hexagonal Ta2RuN3 (tantalum ruthenium nitride) [#189] / PBEsol / formation energy per atom: -0.86 eV atom⁻¹
zinc-blende mercury(II) telluride / PBE+D3(BJ) / formation energy per atom: -0.20 eV atom⁻¹ [experiment: formation enthalpy -7.6 kcal/mol (298 K)]
cubic Cu3OI [#221] / PBEsol / formation energy per atom: -0.06 eV atom⁻¹
hexagonal ordered ZnS0.5Se0.5 [#187] / PBEsol / formation energy per atom: -0.45 eV atom⁻¹
L12 ScGa3 [Pm-3m] / r2SCAN+rVV10 (remark: doubtful: it includes the strain energy of another functional's geometry) / formation energy per atom: -0.54 eV atom⁻¹
orthorhombic AlCu intermetallic [#59] / r2SCAN / formation energy per atom: -0.16 eV atom⁻¹ [experiment: AlCu (C2/m): formation enthalpy -9.8 kcal/mol, or -0.212 eV/atom (298 K)]
tetragonal Ti2MoRu intermetallic [#123] / r2SCAN / formation energy per atom: -0.45 eV atom⁻¹
cubic Rb3W intermetallic [#225] / PET-OMAD-S (machine-learned potential) / formation energy per atom: 2.06 eV atom⁻¹
Ru2AlSi [P4/mmm], 2 + 2 superlattice / r2SCAN / formation energy per atom: -0.74 eV atom⁻¹
wurtzite InSb [P63mc], started as wurtzite / PBE / formation energy per atom: -0.12 eV atom⁻¹ [experiment: InSb (F-43m): formation enthalpy -30.5 kJ/mol (298.15 K)]
trigonal BeZnS2 (beryllium zinc sulfide) [#156] / PBEsol / formation energy per atom: -0.90 eV atom⁻¹
hexagonal WVC2 (tungsten vanadium carbide) [#187] / PBEsol / formation energy per atom: -0.20 eV atom⁻¹
rhombohedral SnGeSSe [#160] / rSCAN / formation energy per atom: -0.29 eV atom⁻¹
hexagonal LaAg3B2 (lanthanum silver boride) [#191] / PBE / formation energy per atom: 0.41 eV atom⁻¹
MgZn3O4 [P-43m] / PBE+D3(BJ) / formation energy per atom: -1.89 eV atom⁻¹
double perovskite barium indium tantalate / r2SCAN / formation energy per atom: -3.01 eV atom⁻¹